First-principles data

Within rev-vdW-DF2, the band of the Ru-C stretch of CH bonded to two C and Ru (one mode per cell) at the reacting site before the step O-Ru(C5H5)* + HCOOH → O-Ru(O2CH)* + CpH (earlier: RuCp2 binds at O-H and loses Cp as CpH) on Q³ α-cristobalite SiO2(101) surface (4.9 SiOH nm⁻²) (cell area 1.6 nm²) (remark: not checked against measurements; less sure, as it couples to atoms that were held) is found to have an IIR per cell (E ⊥ surface) of 0.2 km/mol.
The band of the torsion of OH bonded to Si (mixed with the motion of the slab's own bonds; 5 modes per cell) at the reacting site before the step O-H* + HfCl4 → O-HfCl3* + HCl on Si(111) with each topmost Si atom capped by a single OH group (cell area 1.2 nm²) was studied in rev-vdW-DF2 (remark: not checked against measurements; an idealized termination; less sure, as it couples to atoms that were held), where its IIR per cell (E ⊥ surface) equals 0.0 km/mol.
The band of the bend of OH bonded to Ga and W (mixed with the W-F stretch of F bonded to W; the lower in wavenumber of 2 such; one mode per cell) at the reacting site after the step O-H* + WF6 → O-WF5* + HF on amorphous InGaZnO4 surface carrying 6.9 × 10¹⁴ OH/cm² (cell area 1.2 nm²) was studied in GGA-PBEsol (remark: not checked against measurements; one small patch, and a learned potential made the glass; the product may have lower forms), where its IIR per cell (E ⊥ surface) equals 50 km/mol.
The band of the skeletal bend at CH bonded to two C and N (mixed with the skeletal bend at N bonded to two C and Ru; rock of CH3 bonded to C; the 3rd highest in wavenumber of 3 such; one mode per cell) at the reacting site after the step SiH3(NiPr2) → SiH3* + NiPr2* on clean (0001) surface of ruthenium (cell area 1.0 nm²) was studied in rev-vdW-DF2 (remark: not checked against measurements; the product may have lower forms), where its IIR per cell (E ⊥ surface) equals 0.0 km/mol.